| Crystal | Symmetry | System | Method | Remark | Result |
|---|---|---|---|---|---|
| Pd5AgP | P4/mmm | - | RPBE | not checked against measurements | electron-phonon coupling constant λ 0.210; transport electron-phonon coupling constant λ_tr (along a) 0.211; transport electron-phonon coupling constant λ_tr (along c) 0.224; logarithmic average phonon energy ω_log 13.3 meV |
| first TS on the Si–O cleavage pathway for water attack on the SiO2 model cluster Si(OH)F2-OSiH3 in aqueous solution | - | 3 further explicit waters, in pure water, associative path; at this point: Si-O forms | B3LYP-D4/C-PCM | - | Si-O distance (bond to the leaving group) 1.621 Å; magnitude of the imaginary frequency 153 cm-1; Si-O distance (forming bond) 2.257 Å; angle between the forming bond and the bond to the leaving group 83 degrees |
| amorphous SiO2 with a surface OH density of 4.1 nm⁻² | - | etch step (*O)3SiF + HCl(g) + H2O(g) → (*O)2SiClF + *OH + H2O(g) (HCl breaking the Si-O back bond, with H2O as the proton's relay), Si site with initial bond lengths Si-F 1.58 Å and Si-O 1.60, 1.61, 1.63 Å, breaking the 1.63 Å bond, 1.45 nm² cell | HSE06-D3(BJ)//r2SCAN+rVV10 with a ωB97M-V cluster correction | not checked against measurements; one patch of a glass that a learned potential made; one site of one small amorphous model; the reference surface relaxed to a lower form; the surface is metastable, as it has a lower form | co-adsorption energy of both molecules before reaction (negative if bound) -0.85 eV; reaction energy (from the separated reactants to the separated products) -0.66 eV; reaction energy (from the separated reactants to the adsorbed products, before desorption) -1.41 eV; desorption energy of the gaseous product 0.75 eV |
| gaseous Cu(C9H15N2)2 (C9H15N2 has SMILES CCN=C(C)C=C1CCC[N-]1) | - | from the crystal with space group C2/c, 2 formula units per primitive cell | rev-vdW-DF2 | - | dipole moment 0.28 D; mean Cu-N bond length 1.963 Å |
| gaseous GaMe(AsH3)⁺ | - | doublet, cation of: (arsine)(methyl)gallium | ωB97X-D3(BJ) | - | zero-point energy 1.639 eV |
| monoclinic ZrO2 | P21/c | interstitial N, charge -2, spin 1/2, about C1 symmetry, nucleus: O with 3 Zr at 2.04 to 2.15 Å, 2.51 Å from the atom with the most spin | r2SCAN on HSE06 geometries | this charge is never the stable one; in a test radical the isotropic part was over 25% off the all-electron value | isotropic ¹⁷O hyperfine coupling a -14.6 MHz; axial ¹⁷O hyperfine coupling b (A∥ = a + 2b) -7.91 MHz |
| gas-phase reaction InH2(SiMe3) → InH + SiHMe3 | - | - | r2SCAN-D4//PBE0-D3(BJ) | not checked against measurements | activation enthalpy at 298 K (one step) 112.6 kJ/mol |
| bare monoclinic HfO2(001) | - | Cl atom (in Cl3Ti; bonded to Ti, and to Hf of the surface) of reacted TiCl4 (split into Cl3Ti (on Hf and O) and Cl (on Hf)), coverage 0.95 per nm² | r2SCAN ΔSCF on r2SCAN+rVV10 geometries | its lab check passed, but had no case like this; the surface is metastable, as it has a lower form; other products may be lower | core-level Cl 2p3/2 binding energy (from the vacuum level of the adsorbate-free surface, calibrated to one measured line) 204.55 eV |
| gaseous MoO2Br2 | - | 10 Pa in a N2 background of 100 Pa | r2SCAN-D4//PBE0-D3(BJ) | not checked against measurements | log10 of the equilibrium fraction of formula units that are monomers (100 °C) 0.0; log10 of the equilibrium fraction of formula units that are monomers (200 °C) 0.0; log10 of the equilibrium fraction of formula units that are monomers (300 °C) 0.0; log10 of the equilibrium fraction of formula units that are monomers (400 °C) 0.0 |
| Re2Al | I4/mmm | jump of one host Re atom into a neighboring Re vacancy, 3.24 Å jump with fractional vector 0, 0, 0.34 | RPBE + a wind-force scattering model | the same calculation in r2SCAN missed its lab check; its sign is often wrong in transition metals | electron-wind coefficient K, the wind's effective charge times the resistivity (negative if pushed along the electron flow) (current along the jump) -746 μΩ cm |
| step in which adsorbed CH3C(O)NC and adsorbed O react to give adsorbed CH2C(O)NC and adsorbed OH on Ru(10-15) | - | - | r2SCAN+rVV10//rev-vdW-DF2 | the same calculation in rev-vdW-DF2 missed its lab check; the barrier may be too low, as DFT didn't follow the whole path | activation barrier from the separately adsorbed reactants 1.46 eV |
| amorphous mixed oxide of indium, gallium and zinc in the atomic proportions 2:1:1 | - | O atom (bonded to 2 Ga and 1 Zn; 3.63 Å from the defect) at interstitial H (charge -1; as a hydroxyl; nearest metals In at 2.6 Å, In at 2.6 Å, Ga at 2.6 Å, In at 3.0 Å and In at 3.1 Å) | LAK on r2SCAN geometries | such values missed their lab check; a learned potential made the glass; it may ionize in a larger cell; metals trap two of the electrons, and in HSE06 such forms are almost never as stable as charge +1; includes a lasting rearrangement of the glass | quadrupole coupling C_Q of ¹⁷O 4.03 MHz |
| organosilicate glass (SiCOH) with two methyl groups to three Si (modelled as Si27C18O45H54) | - | reaction Si-O + HBr → Si-Br + H-O of one molecule with one Si-O bond, mean over 3 typical bonds | r2SCAN+rVV10 | this method missed its lab check on reaction energies; the glass is a bond-switching model | reaction energy (from the free gas and the empty glass, negative if favourable) 0.53 eV |
| bilayer of a-Al2O3 on top of a-In3GaZn2O8 | - | O atom (bonded to 3 Al at 1.77 to 1.97 Å; 2.8 Å from the defect's centre; 2.6 Å into the amorphous Al2O3 from the interface) at an O vacancy (charge 0; 4.2 Å into the amorphous Al2O3 from the interface) in a stack | HSE06 ΔSCF | atoms' shifts narrowly missed their lab check; one small model of the interface; includes this model's interface dipole | core-level O 1s binding-energy shift (relative to the mean line inside the amorphous In3GaZn2O8 without the defect) 0.96 eV |
| splitting of a free CHCl2Br molecule into neutral CHCl2 and Br fragments | - | - | B2GP-PLYP-D3(BJ)//ωB97X-D3(BJ) | not checked against measurements | bond dissociation energy at 0 K 2.43 eV |
| gas-phase reaction Zr(NEtMe)(OMe)3 → Zr(NEtMe)(OMe)2 + OMe | - | - | ωB97M-V//PBE0-D3(BJ) | not checked against measurements | bond dissociation enthalpy at 298 K 465.0 kJ/mol; Gibbs energy of reaction at 298 K and 1 bar 413 kJ/mol; Gibbs energy of reaction at 500 K and 1 bar 375 kJ/mol; Gibbs energy of reaction at 700 K and 1 bar 336 kJ/mol |
| α-Al2O3 | - | Al-site Pt (Pt_Al), net charge +1 per defect, number density 1 x 10^20/cm^3, scattering by free charge carriers excluded | HSE06 (partly with r2SCAN force constants) + T-matrix and Boltzmann transport | the same calculation in r2SCAN missed its lab check on dopants that give free carriers; the defect's scattering is probably a little low | mean phonon-defect scattering rate (2 THz) 4.1 ns⁻¹; mean phonon-defect scattering rate (3 THz) 34 ns⁻¹; mean phonon-defect scattering rate (4 THz) 210 ns⁻¹; mean phonon-defect scattering rate (6 THz) 210 ns⁻¹; mean phonon-defect scattering rate (8 THz) 120 ns⁻¹; mean phonon-defect scattering rate (12 THz) 120 ns⁻¹ |
| Ca3Tl5 | Cmcm | r2SCAN structure, axes b < a < c | HSE06 hybrid DFT | - | ballistic conductance per area (across the (001) plane) 0.292 ×10¹⁵ S/m²; ballistic conductance per area (across the (100) plane) 0.291 ×10¹⁵ S/m²; ballistic conductance per area (across the (010) plane) 0.262 ×10¹⁵ S/m²; ballistic conductance per area (across the (110) plane) 0.293 ×10¹⁵ S/m²; ballistic conductance per area (across the (101) plane) 0.291 ×10¹⁵ S/m²; ballistic conductance per area (across the (011) plane) 0.286 ×10¹⁵ S/m² |
| reaction Rh(EtCp)(CO)* → Rh(EtCp)* + CO* on Rh(111) | - | - | harmonic transition-state theory on r2SCAN+rVV10//rev-vdW-DF2 | the same calculation in rev-vdW-DF2 missed its lab check on barriers; the slab's lower magnetic state isn't used | log10 of the forward rate constant in s⁻¹ (200 °C) 11.8; log10 of the forward rate constant in s⁻¹ (300 °C) 12.0; log10 of the forward rate constant in s⁻¹ (400 °C) 12.1; log10 of the backward rate constant in s⁻¹ (300 °C, per site at unit coverages) 11.0 |
| CH3CH(CH3)NCHCHNC(CH)CH3 adsorbed on Al/Ni-terminated NiAl(110) | - | - | rev-vdW-DF2 | - | shortest bond from adsorbate C to surface Ni 2.00 Å; shortest bond from adsorbate C to surface Al 2.25 Å; shortest bond from adsorbate N to surface Al 1.89 Å; shortest bond from adsorbate N to surface Ni 2.10 Å; longest C-C bond length within the adsorbate 1.53 Å; longest C-N bond length within the adsorbate 1.50 Å |
| aluminum interstitial in amorphous MoN | - | optimized from starting points in the largest free-volume pockets, avg. over sites | PBEsol on r2SCAN geometries | the same calculation in r2SCAN missed its lab check; a learned potential made the glass; other atoms move most in some hops; single hops understate the barrier to diffusion | barrier of the easiest single hop 1.67 eV; solution energy at the easiest hop's saddle (against bulk Al) 0.37 eV |
| ZnInGaO4 | R3m | Mg on In's site, ordered model, charge +1, no free-carrier scattering, 1e20 defects/cm³, averaged over directions | r2SCAN + T-matrix and Boltzmann transport | this method missed its lab check on dopants that give free carriers; the real, disordered material conducts heat much less well | lattice thermal conductivity at 300 K (with only the defect's mass change) 23.1 W/(m K) |
| Mo(110), with half a layer of O in threefold hollows (2×1) | - | C atom (in C8H10O2Ru; bonded to 2 H, C and Ru; one of 2 alike) of reacted tricarbonyl(2,3-dimethylbutadiene)ruthenium (split into C8H10O2Ru (on Mo and O) and CO (on Mo)), coverage 0.89 per nm² | r2SCAN+rVV10 | other products may be lower | bond length C-H 1.08 Å; bond length C-C 1.39 Å; bond length C-Ru 2.39 Å; height above the adsorbate-free surface's top heavy atom 3.1 Å |
| the reaction Co(EtCp)* + O* → Co* + cyclo[C(CH2CH3)(O)CHCHCHCH]* on Co(0001) | - | - | rev-vdW-DF2 | this method puts whole depositions too far uphill | reaction energy (each species adsorbed separately) 1.25 eV |